hexagonal TiAg2 (No. 191) was studied in HSE06, where its density of states N(E) averaged over approximately EF ± 0.4 eV equals 0.654 states/eV per atom.
A neutral In vacancy (6-fold site) in CuIn4MnSe8 (R3m) (28-atom cell) was studied in r2SCAN, where its density of states N(E) averaged over approximately EF ± 0.4 eV equals 0.406 states/eV per atom, its spin polarization near the Fermi level equals 41.63 %, its total magnetic moment per cell equals 5.024 μ_B and its largest local spin magnetic moment μ_spin equals 3.984 μ_B.
D022 tantalum trialuminide was studied in MS2, where its density of states N(E) averaged over approximately EF ± 0.4 eV equals 0.189 states/eV per atom.
Within HSE06, magnesium-site silver (Ag_{Mg}) (site 1 of 4) in tetragonal Mg9In2Sn (No. 123) (1-in-36 replacement) is found to have a density of states N(E) averaged over approximately EF ± 0.4 eV of 0.350 states/eV per atom.
RuO2 (P42/mnm) was studied in LDA, where its density of states N(E) averaged over approximately EF ± 0.4 eV equals 0.662 states/eV per atom.
Iron-site rhodium (Rh_{Fe}) in L12 Ni3Fe (No. 221) (1-in-8 replacement) was studied in PBEsol, where its density of states N(E) averaged over approximately EF ± 0.4 eV equals 0.984 states/eV per atom, its spin polarization near the Fermi level equals -53.08 %, its total magnetic moment per cell equals 34.74 μ_B and its largest local spin magnetic moment μ_spin equals 2.909 μ_B.
phi-AgIn2 (I4/mcm) was studied in r²SCAN+D3(BJ), where its density of states N(E) averaged over approximately EF ± 0.4 eV equals 0.356 states/eV per atom.
Within HSE06, a neutral native silicon interstitial (Si_{i}) in orthorhombic SrLaSi3 (No. 63) (30-atom host supercell) is found to have a density of states N(E) averaged over approximately EF ± 0.4 eV of 0.408 states/eV per atom.
Within AM05, hexagonal W2Rh3Co3 (No. 187) is found to have a density of states N(E) averaged over approximately EF ± 0.4 eV of 0.817 states/eV per atom, a spin polarization near the Fermi level of -5.03 % and a largest local spin magnetic moment μ_spin of 0.535 μ_B.
Within r2SCAN, a neutral gallium vacancy defect (Vac_{Ga}) (next to 8 Ga and 4 Hf) in tetragonal ordered Hf0.5Zr0.5Ga3 (No. 123) (32-atom host supercell) is found to have a density of states N(E) averaged over approximately EF ± 0.4 eV of 0.331 states/eV per atom.
Within r2SCAN, platinum-site tantalum (Ta_{Pt}) in damiaoite (PtIn2) (1-in-8 replacement) is found to have a density of states N(E) averaged over approximately EF ± 0.4 eV of 0.433 states/eV per atom.
Within PBEsol, neutral nitrogen at an interstitial site (N_{i}) in tetragonal CaZn4Al2 (No. 139) (28-atom host supercell) is found to have a density of states N(E) averaged over approximately EF ± 0.4 eV of 0.335 states/eV per atom.